DFT results

Formula	Case	Functional	Remark	Result
t-ZrO$_{2}$ (101) slab in vacuum (P42/nmc, 6 cation layers)	indexed on a 3.6 × 3.6 × 5.2 Å cell, bare, doped with 1 Ce for Zr per 45 Å² cell, dopants in the middle layers	PBEsol on r²SCAN+rVV10 geometries	not checked against measurements	dopant solution energy per Ce atom, fluorite CeO$_{2}$ consumed and monoclinic ZrO$_{2}$ released 0.285 eV per Ce; magnitude of the doping-induced change in the vacuum-level step 0.01 eV
a free-standing (001) film of 6 cation layers cut from monoclinic (P21/c) Hf0.5Zr0.5O2	Hf and Zr in alternate planes, 2×1 cell, bare, doped with 1 Ce for Hf per 53 Å² cell, dopants in the second cation layer at the face with the lower vacuum level before doping	one-shot HSE06 on r²SCAN+rVV10 orbitals and geometries	not checked against measurements	dopant solution energy per Ce atom, fluorite CeO$_{2}$ consumed and monoclinic HfO$_{2}$ released 0.517 eV per Ce
M-phase (P21/c) HfO$_{2}$ (001) film with 6 layers of metal ions and vacuum on both sides	2×1 cell, bare, doped with 1 Ce for Hf per 53 Å² cell, dopants in the second cation layer	one-shot HSE06 on r²SCAN+rVV10 orbitals and geometries	not checked against measurements	dopant solution energy per Ce atom, fluorite CeO$_{2}$ consumed and monoclinic HfO$_{2}$ released 0.620 eV per Ce